At the r2SCAN level, Ag$_{\mathrm{Cu}}$ in NbCo$_{2}$Cu (Fm-3m) (1 in 8) shows a substitution energy of 1.07 eV.
According to PBEsol, Re$_{\mathrm{W}}$ (site 1 of 3) in W$_{3}$Rh$_{5}$ (Amm2) (1 in 12) has a substitution energy of 0.29 eV.
At the r2SCAN+D3(BJ) level, I substituting for Se in 1T-VSe2 (P-3m1) (1 in 18) (remark: doubtful: it includes the strain energy of another functional's geometry) shows a substitution energy of 0.02 eV.
At the PET-MAD-S 1.6 (machine-learned potential) level, In$_{\mathrm{Au}}$ in Ba$_{2}$AuAg$_{3}$Sn$_{4}$ (P-4m2) (1 in 4) shows a substitution energy of 0.01 eV.
According to MS-PBEl, Zr$_{\mathrm{V}}$ in VFe$_{4}$AlSi$_{2}$ (R-3m) (1 in 4) (remark: doubtful: it includes the strain energy of another functional's geometry) has a substitution energy of 1.37 eV.
According to HSE06, C substituting for N (next to 3 Hf and 3 Zr) in Hf3Zr4TiN8 (R-3m) (1 in 16) (remark: doubtful: it includes the strain energy of another functional's geometry) has a substitution energy of 1.30 eV.
At the r2SCAN+rVV10 level, Ti$_{\mathrm{Zr}}$ in Zr$_{2}$PdNi$_{3}$In$_{2}$ (P-4m2) (1 in 8) shows a substitution energy of 0.40 eV.
According to LDA, Li$_{\mathrm{In}}$ in InSiTe$_{3}$ (P-31m) (1 in 6) (remark: doubtful: it includes the strain energy of another functional's geometry) has a substitution energy of 0.02 eV.
At the HSE06 level, Ta$_{\mathrm{Pb}}$ in plumbic oxide (PbO$_{2}$) (Pnma) (1 in 8) (remark: doubtful: it includes the strain energy of another functional's geometry) shows a substitution energy of -7.86 eV.
At the HSE06 level, W$_{\mathrm{Sc}}$ (site 2 of 3) in Sc$_{3}$Se$_{2}$ (Pnma) (1 in 24) (remark: doubtful: it includes the strain energy of another functional's geometry) shows a substitution energy of 3.45 eV.
According to r2SCAN, Sc$_{\mathrm{Hf}}$ in HfMoGe (P31m) (1 in 9) has a substitution energy of 0.18 eV.
At the MS-PBEl level, Ge$_{\mathrm{Ni}}$ in γ′-trinickel aluminide (1 in 24) (remark: doubtful: it includes the strain energy of another functional's geometry) shows a substitution energy of -0.35 eV.